unsupported 6-cation-layer HfO2 (101) slab cleaved from the tetragonal P42/nmc phase, indexed on a 3.6 × 3.6 × 5.2 Å cell, bare, doped with 1 Al for Hf and 1 F for O per 45 Å² cell, dopants in the outermost cation layer
functional: r2SCAN+rVV10
remark: not checked against measurements; the doped film is only metastable
layer-resolved mean bond-vector change on doping, cation layer 1 from the dopant side: 0.44 angstrom
layer-resolved mean bond-vector change on doping, cation layer 2 from the dopant side: 0.16 angstrom
layer-resolved mean bond-vector change on doping, cation layer 3 from the dopant side: 0.05 angstrom
layer-resolved mean bond-vector change on doping, cation layer 4 from the dopant side: 0.02 angstrom
layer-resolved mean bond-vector change on doping, cation layer 5 from the dopant side: 0.01 angstrom
layer-resolved mean bond-vector change on doping, cation layer 6 from the dopant side: 0.00 angstrom

free-standing (001) slab of monoclinic (P21/c) Hf0.5Zr0.5O2 with 6 cation layers, Hf and Zr in alternate planes, 2×1 cell, bare, doped with 2 La for Hf and 1 O vacancy per 53 Å² cell, dopants in the middle layers
functional: r2SCAN+rVV10
remark: not checked against measurements
mean Δ bond vector, doped vs undoped, cation layer 1 from the face with the higher undoped vacuum level: 0.23 angstrom
mean Δ bond vector, doped vs undoped, cation layer 2 from the face with the higher undoped vacuum level: 0.55 angstrom
mean Δ bond vector, doped vs undoped, cation layer 3 from the face with the higher undoped vacuum level: 0.63 angstrom
mean Δ bond vector, doped vs undoped, cation layer 4 from the face with the higher undoped vacuum level: 0.20 angstrom
mean Δ bond vector, doped vs undoped, cation layer 5 from the face with the higher undoped vacuum level: 0.07 angstrom
mean Δ bond vector, doped vs undoped, cation layer 6 from the face with the higher undoped vacuum level: 0.04 angstrom